First-principles data

Formula  Case  Functional  Remark  Optical ionization energy (vertical) for electron detrapping from charge -3 [eV]
baddeleyite-type HfO2  Pd on the Hf site, total spin moment of 0 μB in the -2 charge state and 1 μB in the -3 charge state  HSE  such energies were too low in their lab check  2.65